{"compound": "isolated W atom on defective free-standing ML 1H-MoSe₂ (one V_Se, upper Se sublayer)", "system": "where it lands from below", "method": "r2SCAN+rVV10", "remark": "the spin state depends on the k-mesh", "Hirshfeld moment of W [μB]": 0.66, "net spin moment [μB]": 2}